Computed values

GeSb2Te4 (R-3m) by r2SCAN → electronic density of states near the Fermi level (within about 0.2 eV) 0.311 states/eV per atom
CoFe (#221) by r2SCAN → electronic density of states near the Fermi level (within about 0.2 eV) 0.401 states/eV per atom, spin polarization around the Fermi energy -33.40 %, largest single-site spin moment (m_max) 2.986 μB; vs measured: ordered moment = 2.9 μB (for Fe)
AgCu3Ni2Sn2 (Pmm2), -0.75% uniaxial strain along [100] by vdW-DF-C09 → electronic density of states near the Fermi level (within about 0.2 eV) 0.457 states/eV per atom
RbLi₄La (#191), -3% [0001] uniaxial strain, lateral dimensions fixed by PBEsol → electronic density of states near the Fermi level (within about 0.2 eV) 0.874 states/eV per atom, total energy per atom referenced to zero strain 1.825 meV per atom, uniaxial stress (tension positive) -0.447 GPa